Simulation summary

1. α-cristobalite SiO2(101) with 4.9 single silanols per nm², reaction O-H* + O-AlMe(OiPr)* → (O)2Al(OiPr)* + CH4 (later ligand exchange; following O-H* + AlMe2(OiPr) → O-AlMe(OiPr)* + CH4; the grafted Al is bonded to one O and one OH of the surface), 1.63 nm² cell: r2SCAN+rVV10 zero-point correction to the activation barrier -0.11 eV, zero-point correction to the reaction energy (to the separated products) -0.03 eV
2. Si(100) (2×1) surface with two H per dimer, one on each dimer atom, reaction Si-H* + Ti(NMe2)4 → Si-Ti(NMe2)3* + HNMe2 (ligand exchange on a hydrogen-ended surface), 1.18 nm² simulation cell: r2SCAN+rVV10 (remark: the saddle covers only part of the step) zero-point correction to the activation barrier (from the adsorbed state) -0.03 eV, zero-point correction to the transition-state energy (relative to the separated reactants) -0.02 eV
3. β-Si3N4(0001) with 6.0 NH2 and 6.0 NH per nm², etch step (*N)2(*NH)SiF + HF(g) + H2O(g) → (*N)2SiF2···*NH2 + H2O(g) (HF adding across the Si-N back bond (to *NH), with H2O as the proton's relay; biaxially strained by +4%), 1.62 nm² cell: r2SCAN+rVV10 (remark: the saddle covers only part of the step) zero-point correction to the activation barrier (from the adsorbed state) -0.08 eV
4. H-covered Si(001)-2×1, reaction Ga(CH3)3(g) + H* → Ga(CH3)2* + CH4(g) (exchange with a surface group; the two bonds swap partners) at a surface Ge atom next to Si, 2.36 nm² cell: r2SCAN+rVV10 zero-point correction to the activation barrier (from the adsorbed state) -0.01 eV, zero-point correction to the transition-state energy (relative to the separated reactants) 0.02 eV, zero-point correction to the adsorption energy before reaction 0.02 eV, zero-point correction to the reaction energy (from the separated reactants to the separated products) 0.08 eV
5. (001)-(2×1) surface of Ge, clean away from the reaction site, reaction CH3* + H* → CH4(g) (recombinative desorption) at neighbouring atoms of two dimers in one row (Ge-CH3 and Ge-H), 2.56 nm² simulation cell: r2SCAN+rVV10 zero-point correction to the activation barrier -0.11 eV, zero-point correction to the reaction energy (to the separated products) 0.02 eV
6. GaP(110), otherwise clean, reaction AsH2C(CH3)3(g) + CH3* → AsHC(CH3)3* + CH4(g) (exchange with a surface group; the molecule's H atom bonds to the surface group's C atom, and the rest of the molecule stays on the surface) at a surface Ga atom, with H bonded to a neighboring P, cell area 1.25 nm²: r2SCAN+rVV10 zero-point correction to the activation barrier (from the adsorbed state) -0.08 eV, zero-point correction to the transition-state energy (relative to the separated reactants) -0.06 eV, zero-point correction to the adsorption energy before reaction 0.02 eV, zero-point correction to the reaction energy (from the separated reactants to the separated products) 0.03 eV
7. hydroxylated α-Al2O3(0001), with 15.3 bridging OH per nm², reaction O-H* + Fe(iPr-amd)2 → O-Fe(iPr-amd)* + HiPr-amd (first ligand exchange; iPr-amd = N,N'-diisopropylacetamidinato), 1.37 nm² cell: r2SCAN+rVV10 (remark: crowded by its periodic images) zero-point correction to the activation barrier (from the adsorbed state) -0.11 eV, zero-point correction to the transition-state energy (relative to the separated reactants) -0.12 eV
8. 2×1-reconstructed clean Si(001) surface at +1.5% biaxial in-plane strain, reaction C (second layer) + Si (top layer) → C (top layer) + Si (second layer) (direct exchange between the top two layers; the two bonded atoms swap places directly, with no adatom or vacancy to help), 2.44 nm² simulation cell: r2SCAN+rVV10 (remark: the reference surface relaxed to a lower form) zero-point correction to the activation barrier -0.02 eV
9. clean InN(10-10), reaction CBr4(g) → CBr3* + Br* (dissociative adsorption; CBr3 goes to the In atom and Br to the N atom) at two bonded surface atoms (bare In and bare N), 1.61 nm² cell: r2SCAN+rVV10 zero-point correction to the activation barrier (from the adsorbed state) -0.03 eV, zero-point correction to the transition-state energy (relative to the separated reactants) -0.03 eV, zero-point correction to the adsorption energy before reaction 0.01 eV, zero-point correction to the reaction energy (from the separated reactants to the product) 0.00 eV
10. hydroxyl-terminated β-Ga2O3(010), 5.8 terminal OH and 5.8 bridging OH per nm², reaction O-H* + In(NMe2)3 → O-In(NMe2)2* + HNMe2 (first ligand exchange), 1.37 nm² simulation cell: r2SCAN+rVV10 (remark: a more strongly bound state lies off this path) zero-point correction to the activation barrier (from the adsorbed state) -0.14 eV, zero-point correction to the adsorption energy before reaction 0.08 eV
11. a-Si2N2O (1.7 NH2 nm⁻², 3.4 OH nm⁻², 3.4 NH nm⁻²), etch step (*N)(*O)2Si(NH2) + HF(g) → (*N)(*O)SiF(NH2) + *OH (HF breaking the Si-O back bond, with a neighbouring group of the surface as the proton's relay), Si site, starting coordination 2 O (1.63, 1.64 Å) + 2 N (1.71, 1.72 Å), rupture of the 1.63 Å bond, lateral cell area 1.18 nm²: r2SCAN+rVV10 (remark: one patch of a glass that a learned potential made; one site of one small amorphous model; the surface is metastable, as it has a lower form) zero-point correction to the activation barrier (from the adsorbed state) 0.00 eV, zero-point correction to the transition-state energy (relative to the separated reactants) 0.11 eV, zero-point correction to the adsorption energy before reaction 0.1 eV
12. fluorinated monoclinic HfO2(-111), with 18.3 F per nm², ligand transfer F* + Al(CH3)3 → CH3* + AlF(CH3)2, which hands CH3 to a top Hf atom (originally bonded to 5 F and 3 O; already with 2 CH3 in place of as many F), 1.31 nm² cell: r2SCAN+rVV10 (remark: the saddle covers only part of the step; the starting surface has a lower form; the surface is metastable, as it has a lower form) zero-point correction to the activation barrier (from the adsorbed state) 0.04 eV, zero-point correction to the transition-state energy (relative to the separated reactants) 0.08 eV
13. 2×1-reconstructed clean Si(001) surface at +3.0% biaxial in-plane strain, reaction S (adatom) + Si (top layer) → S (top layer) + Si (adatom) (an adatom's exchange into the top layer), 2.51 nm² simulation cell: r2SCAN+rVV10 (remark: a bare dimer is flat rather than buckled in some state; a structure isn't fully relaxed; on this stretched face a flat dimer may be lower) zero-point correction to the activation barrier (from an intermediate) -0.05 eV
14. clean rutile TiO2(110), reaction MeOH → OMe* + H* (dissociative adsorption), 1.15 nm² simulation cell: r2SCAN+rVV10 (remark: sensitive to the slab's thickness) zero-point correction to the activation barrier (from the adsorbed state) -0.14 eV, zero-point correction to the transition-state energy (relative to the separated reactants) -0.06 eV, zero-point correction to the adsorption energy before reaction 0.08 eV, zero-point correction to the reaction energy (from the separated reactants to the product) 0.03 eV
15. α-AlF3(01-12) (CN = 5 site), ligand transfer F* + Zn(C2H5)2 → C2H5* + ZnF(C2H5), which hands C2H5 to a top Al atom (originally bonded to 5 F), in-plane supercell area: 1.92 nm2: r2SCAN+rVV10 zero-point correction to the activation barrier (from the adsorbed state) -0.02 eV, zero-point correction to the transition-state energy (relative to the separated reactants) 0.00 eV, zero-point correction to the adsorption energy before reaction 0.02 eV
16. fluorinated m-ZrO2 (-111) surface with 18.0 F per nm², etch step HCl(g) → Cl (on 1 Zr) + H (on 1 O), with the surface's Zr-F, Zr-F and Zr-F formed, and F-Zr, Zr-F and Zr-F parted (HCl splitting its H-Cl bond, starting over Zr and O), lateral cell size: 1.33 nm²: r2SCAN+rVV10 (remark: the saddle covers only a later part of the step; the surface is metastable, as it has a lower form) zero-point correction to the activation barrier (from the adsorbed state) -0.04 eV, zero-point correction to the transition-state energy (relative to the separated reactants) 0.01 eV
17. Mo(110) with 0.9×10¹⁴ I/cm² on its terrace, etch step *MoI + *I → MoI2(g) (the Mo is an adatom, and takes I from the terrace), in-plane supercell area: 1.12 nm2: r2SCAN+rVV10 zero-point correction to the activation barrier -0.01 eV
18. hydroxylated bixbyite In2O3(111), with 3.4 bridging OH per nm², reaction O-In(acac)2* + H2O → O-In(OH)(acac)* + Hacac (co-reactant's ligand exchange; following O-H* + In(acac)3 → O-In(acac)2* + Hacac; the grafted In is bonded to one O and one OH of the surface), 1.78 nm² cell: r2SCAN+rVV10 zero-point correction to the activation barrier (from the adsorbed state) -0.05 eV, zero-point correction to the transition-state energy (relative to the separated reactants) 0.08 eV, zero-point correction to the adsorption energy before reaction 0.13 eV, zero-point correction to the reaction energy (from the separated reactants to the separated products) 0.08 eV
19. fluorinated wurtzite ZnO(0001) with 5.6 bridging F per nm², etch step *ZnF + HF(g) → *ZnF-F + H (on 1 O), where F is shared with Zn and Zn (HF splitting its H-F bond), Zn site with starting neighbours O 1.93 Å, O 1.93 Å, O 1.94 Å, F 2.07 Å, cell area 1.08 nm²: r2SCAN+rVV10 (remark: the polar slab has an unscreened field) zero-point correction to the activation barrier (from the adsorbed state) -0.06 eV, zero-point correction to the transition-state energy (relative to the separated reactants) -0.01 eV, zero-point correction to the adsorption energy before reaction 0.05 eV, zero-point correction to the reaction energy (from the separated reactants to the product) 0.09 eV
20. monolayer MoS2, with one top S in 16 missing, reaction ZnEt2 → ZnEt* + Et* (dissociative adsorption), 1.40 nm² simulation cell: r2SCAN+rVV10 zero-point correction to the activation barrier (from the adsorbed state) -0.04 eV, zero-point correction to the transition-state energy (relative to the separated reactants) -0.04 eV, zero-point correction to the adsorption energy before reaction 0.00 eV
21. H-terminated C(001)-2×1 diamond, reaction NH2(g) + H* → NH3(g) (abstraction by a radical) at a surface C atom, 1.01 nm² simulation cell: r2SCAN+rVV10 zero-point correction to the activation barrier (from the adsorbed state) -0.08 eV, zero-point correction to the transition-state energy (relative to the separated reactants) -0.04 eV, zero-point correction to the adsorption energy before reaction 0.05 eV, zero-point correction to the reaction energy (from the separated reactants to the separated products) 0.07 eV
22. clean AlN(10-10), reaction AlCl3(g) → AlCl2* + Cl* (dissociative adsorption; AlCl2 goes to the N atom and Cl to the Al atom) at two top atoms that face each other across a trough (bare Al and bare N), 1.23 nm² cell: r2SCAN+rVV10 zero-point correction to the activation barrier (from the adsorbed state) -0.01 eV, zero-point correction to the transition-state energy (relative to the separated reactants) 0.01 eV, zero-point correction to the adsorption energy before reaction 0.02 eV, zero-point correction to the reaction energy (from the separated reactants to the product) 0.01 eV
23. bare GaN(11-20) surface, reaction Mg(C5H5)2(g) → MgC5H5* + C5H5* (dissociative adsorption; MgC5H5 goes to the Ga atom and C5H5 to the N atom) at two top atoms that face each other across a trough (bare Ga and bare N), 1.14 nm² simulation cell: r2SCAN+rVV10 (remark: crowded by its periodic images; the saddle covers only a later part of the step) zero-point correction to the activation barrier (from the adsorbed state) -0.05 eV, zero-point correction to the transition-state energy (relative to the separated reactants) -0.05 eV